First-principles data

Formula & Symmetry & Case & Functional & Result \\
\hline
YZnGe & P6₃/mmc & (101̄4) surface & DFT (r2SCAN) & surface energy 1.19 J/m² \\
Lu₁₂CoTa₃O₂₈ & P1 & - & DFT (r2SCAN) & formation energy -3.47 eV per atom \\